Compound; Space group; Functional; Calculated band-gap energy [eV]
YInTe2; Pmmn; HSE06; 0.33
Cr2MnRu; P4mm; r²SCAN; 0.00
TlAg3ZrSe4; P-43m; HSE06; 2.57
K2UBrCl6; P1; HSE06; 1.83
YCo3Ge2; P6/mmm; r²SCAN; 0.00
C5H5Br5; P2_1/c; HSE06; 4.85
RbBe2B2O4(BO3); Pmn2_1; r²SCAN; 5.46
Na4Co7O14; P-6; HSE06; 2.37